Computed values

* tetragonal calcium rhodium germanide (CaRhGe3) in I4mm, Zr(Ca), 1 in every 5 substituted: HISS electronic density of states near the Fermi level (within about 0.4 eV) 0.241 states/eV per atom
* trigonal Ti2NbRu6Al3 intermetallic in P-3m1, neutral Al(Ru) (next to 4 Al, 1 Nb and 3 Ti), 36-atom host supercell: hybrid DFT (HSE06) electronic density of states near the Fermi level (within about 0.4 eV) 0.286 states/eV per atom
* orthorhombic zirconium aluminum nitride (Zr3AlN) in Cmcm, B(N), 1 in every 6 substituted: DFT-PBEsol electronic density of states near the Fermi level (within about 0.4 eV) 0.650 states/eV per atom
* rhombohedral magnesium chromium sulfide (MgCr4S8) in R-3m, Ti(Cr) (site 2 of 2), 1 in every 8 substituted: hybrid DFT (HSE06) electronic density of states near the Fermi level (within about 0.4 eV) 0.248 states/eV per atom, spin polarization P close to the Fermi level 69.07 %, net μ_spin per cell 18.05 Bohr magnetons, highest spin moment of any atom 2.968 Bohr magnetons
* CoNi3Al4 in Pmmm, Sn substituting for Al (next to 4 Co and 4 Ni), 1 in 16: DFT-PBEsol electronic density of states near the Fermi level (within about 0.4 eV) 0.517 states/eV per atom, spin polarization P close to the Fermi level -0.81 %, net μ_spin per cell 1.038 Bohr magnetons, highest spin moment of any atom 0.253 Bohr magnetons
* tetragonal Fe2Co3Cu3 intermetallic in P-4m2, Ni(Co) (next to 4 Co, 4 Cu and 4 Fe), doped with 16.7% nickel: MS2 electronic density of states near the Fermi level (within about 0.4 eV) 0.590 states/eV per atom, spin polarization P close to the Fermi level -49.83 %, net μ_spin per cell 20.78 Bohr magnetons, highest spin moment of any atom 2.826 Bohr magnetons
* trigonal TaMn3 intermetallic in P3m1, Mo(Ta) (next to 13 Mn and 3 Ta), 1 in every 9 substituted: DFT-PBEsol (remark: not the ground state; doubtful) electronic density of states near the Fermi level (within about 0.4 eV) 1.289 states/eV per atom, spin polarization P close to the Fermi level -7.12 %, net μ_spin per cell 8.447 Bohr magnetons, highest spin moment of any atom 2.799 Bohr magnetons
* rhombohedral BaSrPdAl intermetallic in R3m, neutral Ba(Sr), 28-atom host supercell: DFT-PBEsol electronic density of states near the Fermi level (within about 0.4 eV) 0.903 states/eV per atom
* rhombohedral zirconium titanium vanadium carbide (Zr2TiVC4) in R3m: DFT-PBEsol electronic density of states near the Fermi level (within about 0.4 eV) 0.290 states/eV per atom
* cubic V6MnIn intermetallic in Pm-3, neutral vanadium-on-In antisite defect, 32-atom host supercell: hybrid DFT (HSE06) electronic density of states near the Fermi level (within about 0.4 eV) 0.667 states/eV per atom
* tetragonal Sr2MgAu3Al4 intermetallic in P-4m2, neutral Au(Al) (site 2 of 3), 30-atom host supercell: r²SCAN+SOC electronic density of states near the Fermi level (within about 0.4 eV) 0.469 states/eV per atom
* tetragonal Ti3Ta2Ru4Co intermetallic in P4mm, neutral Ti(Ta) (site 1 of 2), 40-atom host supercell: DFT (r2SCAN) electronic density of states near the Fermi level (within about 0.4 eV) 0.818 states/eV per atom
* WPd2Ag in P4/mmm, Au substituting for Ag, 12.5% Au: DFT-PBEsol electronic density of states near the Fermi level (within about 0.4 eV) 0.539 states/eV per atom
* trigonal titanium tantalum vanadium carbide (TiTa2V3C3) in P3m1: DFT-PBEsol electronic density of states near the Fermi level (within about 0.4 eV) 0.656 states/eV per atom
* tetragonal Ir5Sn7 intermetallic in I4mm: r²SCAN+SOC electronic density of states near the Fermi level (within about 0.4 eV) 0.363 states/eV per atom
* tetragonal TiMo5Al2 intermetallic in P-4m2, Ge(Al), 1 in every 8 substituted: DFT-PBEsol electronic density of states near the Fermi level (within about 0.4 eV) 0.593 states/eV per atom
* trigonal Hf3Zr3MnSn2 intermetallic in P31m: HISS electronic density of states near the Fermi level (within about 0.4 eV) 0.688 states/eV per atom
* rhombohedral Ti2SbTe2 in R-3m, neutral V(Te), 35-atom host supercell: r²SCAN+D3(BJ)+SOC electronic density of states near the Fermi level (within about 0.4 eV) 0.812 states/eV per atom
* monoclinic Sc4GeBiTe2 in P2/m: BEEF-vdW electronic density of states near the Fermi level (within about 0.4 eV) 0.427 states/eV per atom
* hexagonal tantalum tungsten molybdenum selenide (TaW2MoSe8) in P-6m2, neutral V(Se) (site 2 of 4), 36-atom host supercell: r²SCAN+rVV10 electronic density of states near the Fermi level (within about 0.4 eV) 0.214 states/eV per atom
* orthorhombic yttrium manganese germanide (Y3Mn2Ge7) in Cmmm, Si(Ge) (site 2 of 4), doped with 7.14% silicon: hybrid DFT (HSE06) electronic density of states near the Fermi level (within about 0.4 eV) 0.398 states/eV per atom
* cubic Cu3PS4 in P-43m, neutral S(i), 32-atom host supercell: DFT (r2SCAN) electronic density of states near the Fermi level (within about 0.4 eV) 0.371 states/eV per atom
* monoclinic MoAl5 intermetallic in C2/c, Co(Al) (next to 9 Al and 3 Mo), 1 in every 30 substituted: hybrid DFT (HSE06) electronic density of states near the Fermi level (within about 0.4 eV) 0.147 states/eV per atom, spin polarization P close to the Fermi level -5.99 %, net μ_spin per cell 1.708 Bohr magnetons, highest spin moment of any atom 1.758 Bohr magnetons
* monoclinic WPt2Ni2 intermetallic in C2/m, neutral V(W), 30-atom host supercell: HSEsol electronic density of states near the Fermi level (within about 0.4 eV) 0.635 states/eV per atom